DFT results

Formula & System & Functional & Remark & Electric quadrupole coupling constant C_Q of the O-17 nucleus [MHz] & η (EFG) \\
\hline
melt-quenched amorphous InGaZnO$_{4}$ (quench rate 3 K/ps) & O atom (bonded to 3 In and 1 Zn; 3.11 Å from the defect) at interstitial H (charge -1; as a hydroxyl; nearest metals Zn at 2.2 Å, In at 2.6 Å, Ga at 2.6 Å, In at 2.7 Å and In at 2.8 Å) & r²SCAN & such values missed their lab check; a learned potential made the glass; metals trap two of the electrons, and in HSE06 such forms are almost never as stable as charge +1; includes a lasting rearrangement of the glass & -2.37 & 0.84 \\